1. TiAu2Cd [Fm-3m], (331) surface: DFT (PBEsol) E_surf 1.37 J/m^2
2. Ti5La5NaO18(0001) surface [R3]: r2SCAN meta-GGA E_surf 0.92 J/m^2
3. HoTiTaO6 [Pna21], (001) surface: r2SCAN meta-GGA E_surf 1.39 J/m^2
4. Cr3GeC(130) surface [Cmcm]: DFT (PBEsol) E_surf 1.81 J/m^2
5. OsK2O2Cl4(101) surface [I4/mmm]: r2SCAN+rVV10 E_surf 0.17 J/m^2
6. AlMgLiH6(11-20) surface [P321]: r2SCAN meta-GGA E_surf 0.62 J/m^2
7. NiK2F4(001) surface [I4/mmm]: r2SCAN+U E_surf 0.23 J/m^2
8. Pd2CaSi2(112) surface [I4/mmm]: r2SCAN meta-GGA E_surf 1.16 J/m^2
9. NiFeSi2(010) surface [P21], spin-restricted: r2SCAN meta-GGA E_surf 2.01 J/m^2
10. Sn6As2P3S(100) surface [Cmmm]: r2SCAN meta-GGA E_surf 0.35 J/m^2
11. CdAg3Mg2La3(031) surface [Amm2]: r2SCAN meta-GGA E_surf 0.94 J/m^2
12. Ti4La4BaO15(0001) surface [P-3c1]: r2SCAN meta-GGA E_surf 0.88 J/m^2